Calculated properties

formula  space group  functional  result
K2Na(CO3)(HCO3)·2H2O  Pnma  r²SCAN+rVV10  conduction-band effective mass 0.61 mₑ
TiCoIrPt  Pmmm  DFT (r2SCAN)  product of resistivity and electron mean free path along the least favourable axis 27.3 ×10⁻¹⁶ Ω m²
YZn  Pnma  DFT (r2SCAN)  average Bader charge of Y 1.45 e; average Bader charge of Zn -1.45 e
LaAu2AlSi  P4/nmm  DFT (r2SCAN)  cell volume per atom 20.1 Å³/atom
MgPd2In2  P-3m1  DFT (r2SCAN)  L* 71; colour parameter a* 0.00; CIE b* -9; CIELAB chroma C* 9
Mn5SiC  Cmcm  DFT (r2SCAN)  bulk elastic modulus 133 GPa
In2GaPuBr6  R3  hybrid DFT (HSE06)  computed Eg 2.63 eV
CoIn2NpO8  C2/m  r²SCAN+U  absolute local spin moment on Co including SOC 1.81 μ_B
NaSc2PaO6  R3  DFT (r2SCAN)  conduction-band effective mass 34.00 mₑ
Ca2NiPt3Al4  P-4m2  DFT (r2SCAN)  cell volume per atom 18.2 Å³/atom
Ag2TeO4  Fddd  DFT (r2SCAN)  interband imaginary permittivity ε″ at 0.5 eV 1.6; interband imaginary permittivity ε″ at 0.75 eV 1.4; interband imaginary permittivity ε″ at 1 eV 1.4; interband imaginary permittivity ε″ at 1.25 eV 1.5; interband imaginary permittivity ε″ at 1.5 eV 1.7; interband imaginary permittivity ε″ at 2 eV 2.5
Y4PTeSe2  P2/m  r²SCAN+rVV10  plasma energy ħω_p 3.66 eV; RMS Fermi velocity 6.04 ×10⁵ m/s; ρ0 × λ 23.6 ×10⁻¹⁶ Ω m²; plasma frequency along the direction where it is lowest 2.92 eV; highest plasma frequency ωp in any direction 4.07 eV; electrical resistivity times electron mean free path (ρ·λ) for transport along the best axis 19.5 ×10⁻¹⁶ Ω m²
La8P3NTe4  R-3m  r²SCAN+rVV10  plasma energy ħω_p 2.59 eV; RMS Fermi velocity 4.54 ×10⁵ m/s; ρ0 × λ 35.0 ×10⁻¹⁶ Ω m²; plasma frequency along the direction where it is lowest 1.75 eV; highest plasma frequency ωp in any direction 2.92 eV; electrical resistivity times electron mean free path (ρ·λ) for transport along the best axis 27.8 ×10⁻¹⁶ Ω m²
Sc4PdInGa2  R-3m  DFT (r2SCAN)  L* 74; colour parameter a* 0.00; CIE b* 1; CIELAB chroma C* 1
KNaUBr6  P-31c  r²SCAN+U  distance to the convex hull 7 meV atom⁻¹; D_calc 3.84 g/cm^3
Cu3PO4  P-43m  DFT (r2SCAN)  3d-projected electron count per Cu site in the occupied bands 9.8; DOS-weighted average of E − EF over occupied Cu 3d states -1.27 eV; 3p-projected electron count per P site in the occupied bands 1.1; DOS-weighted average of E − EF over occupied P 3p states -8.81 eV; 2p-projected electron count per O site in the occupied bands 5.1; DOS-weighted average of E − EF over occupied O 2p states -6.77 eV
LaPd2O4  I4_1/a  DFT (r2SCAN)  Curie-Weiss temperature θCW 55 K
Li2GaVO4  P-1  r²SCAN+U  computed Eg 1.45 eV
Y3RuRh2  P4/mmm  DFT (r2SCAN)  interband imaginary permittivity ε″ at 3 eV 9.5; interband imaginary permittivity ε″ at 5 eV 9.6
IrPt4Cu3  I4/mmm  DFT (r2SCAN)  N_5d(EF) of Ir in states/(eV·Ir atom) 0.95; N_5d(EF) of Pt in states/(eV·Pt atom) 0.45; N_3d(EF) of Cu in states/(eV·Cu atom) 0.23
BaSrBiMgO6  F-43m  DFT (r2SCAN)  interband imaginary permittivity ε″ at 3 eV 0.81; interband imaginary permittivity ε″ at 5 eV 1.1
BaPtBi  P-6m2  r²SCAN+rVV10  cell volume per atom 30.8 Å³/atom
Sr6ZnOs2O12  C2/m  r²SCAN shifted to the HSE06 gap  refractive index at 589 nm normal to the ab plane 2.14; refractive index at 589 nm for light polarized along a 2.50; n (E ∥ b, λ = 589 nm) 2.52
CeMn2I8  C2/m  r²SCAN+U+rVV10  energy offset ΔE to the next same-spin valence band 0.00 eV